Simulation summary

According to DFT-r2SCAN, orthorhombic SnSi<sub>2</sub>Ge<sub>3</sub> in Imm2 (uniaxially strained by +1% along [001]) has a strain energy of 0.683 meV atom⁻¹ and an axial stress under uniaxial loading (tensile positive) of 1.023 GPa.

At the DFT-PBE level, CrB-type SrSi in Cmcm (+1.2% biaxial strain in the (100) plane) shows a largest Sr–ligand distance in the first coordination shell of 4.096 Å and an out-of-plane strain ε<sub>⊥</sub> for the (100) orientation of -0.738 %.

According to Stillinger-Weber (force field), trigonal CdZn<sub>5</sub>S<sub>6</sub> in P3m1 (+1% biaxial strain parallel to (0001)) has a strain energy of 1.574 meV atom⁻¹ and a ⟨σ<sub>∥</sub>⟩ (tension positive) of 1.260 GPa.

At the DFT-r2SCAN level, tetragonal HgMnSbO<sub>4</sub> in P4<sub>3</sub>22 shows a net magnetization of 0.7 Bohr magnetons per atom.

At the HSE06@PBE level, rhombohedral ordered Si<sub>0.5</sub>Sn<sub>0.5</sub> in R-3m shows a calculated band gap of 0.9 eV.

At the DFT-r2SCAN level, a two-dimensional (2D) nanosheet of hafnium disulphide shows an electron affinity (EA) of 5.1 eV.

At the DFT-PBE level, tetragonal ordered Ti<sub>0.25</sub>Zr<sub>0.75</sub>O<sub>2</sub> in P-4m2 shows a density ρ of 5.549 g/cm3, a nearest-neighbor distance averaged over all atoms of 2.033 Å, a lattice parameter a of 3.570 Å, a c lattice constant of 10.55 Å and a mean distance between the titanium site and the 4 closest atoms of 1.990 Å.

At the DFT-HSE06 level, monoclinic ordered Ga<sub>0.625</sub>Al<sub>0.375</sub>P<sub>0.5</sub>As<sub>0.5</sub> in Cm shows a calculated E<sub>g</sub>^dir of 2.338 eV.